[r²SCAN] LaIr₂Be₂ (I4/mmm): bulk modulus K = 100 GPa
[HSE06] NaBO₂ (Cmc2₁): theoretical minimum direct band gap = 5.91 eV, density = 2.07 g cm⁻³ [observed: NaBO2 (hexagonal, R-3c): density = 2.46 g/cm³ (293 K)]
[r²SCAN] Li₂Sn (P6/mmm): net spin moment = 0.0 μB per atom
[HSEsol] K₃Au₃Sb₂ (R3̄m): theoretical minimum direct band gap = 1.48 eV, theoretical Eg (with SOC) = 1.17 eV, density = 6.62 g cm⁻³, decomposition energy (negative if stable) = -34 meV/atom